Computed values

B4P3As in P3m1
functional: DFT-r2SCAN
cell parameter a: 3.234 Å
cell length c: 10.73 Å

CaCu2O4 in I4_1/a, Sr replacing Ca, 1-in-4 replacement
functional: DFT-r2SCAN
cell parameter a: 5.774 Å
cell length c: 9.449 Å
average distance from the dopant site to its 8 nearest neighbors: 2.538 Å
atomic volume change ΔΩ/Ω0: 2.283 %

Ru5AuGa6 in Immm
functional: DFT-r2SCAN
cell parameter a: 4.267 Å
cell parameter along the b axis: 6.085 Å
cell length c: 12.78 Å

Zn4S3Se in R3m, Hg replacing Zn (site 3 of 4), 1-in-16 replacement
functional: DFT-r2SCAN
cell parameter a: 3.883 Å
cell length c: 38.05 Å
average distance from the dopant site to its 4 nearest neighbors: 2.520 Å
atomic volume change ΔΩ/Ω0: 1.814 %

A15 Ti3Ir, Ga replacing Ti, 1-in-24 replacement
functional: DFT-r2SCAN
cell parameter a: 4.989 Å
average distance from the dopant site to its 14 nearest neighbors: 2.891 Å
atomic volume change ΔΩ/Ω0: -0.433 %

Pt7Cu5 in C2/m
functional: DFT-r2SCAN
cell parameter a: 4.655 Å
cell parameter along the b axis: 8.128 Å
cell length c: 8.962 Å
crystallographic density Dx: 16.76 g/cm^3
average distance from each atom to its closest neighbor: 2.658 Å
angle β between the conventional lattice vectors a and c: 100.3 degrees

MnNi14Sn in P4/mmm
functional: DFT-PBEsol
cell parameter a: 5.007 Å
cell length c: 7.029 Å

Ta2Mo2S5Se3 in P3m1, Sc replacing Ta (next to 3 S and 3 Se), 1-in-6 replacement
functional: r2SCAN+D3(BJ)
cell parameter a: 3.315 Å
cell length c: 25.00 Å
average distance from the dopant site to its 6 nearest neighbors: 2.584 Å
atomic volume change ΔΩ/Ω0: 1.070 %

MoNi3 in P6_3/mmc
functional: DFT-r2SCAN
cell parameter a: 5.030 Å
cell length c: 4.229 Å
crystallographic density Dx: 9.750 g/cm^3
average distance from each atom to its closest neighbor: 2.512 Å
shortest interatomic distance: 2.511 Å

Ra2MgF6 in I4/mmm
functional: DFT-HSE06
cell parameter a: 4.125 Å
cell length c: 16.92 Å
crystallographic density Dx: 6.812 g/cm^3
average distance from each atom to its closest neighbor: 2.288 Å
shortest interatomic distance: 1.925 Å

δ-Al3Ni2, Cr replacing Ni, 1-in-12 replacement
functional: DFT-PBEsol
cell parameter a: 4.020 Å
cell length c: 4.896 Å
average distance from the dopant site to its 11 nearest neighbors: 2.571 Å
atomic volume change ΔΩ/Ω0: 1.630 %

lithium trivanadate in P2_1/m
functional: DFT-HSE06
cell parameter a: 6.779 Å
cell parameter along the b axis: 3.542 Å
cell length c: 11.76 Å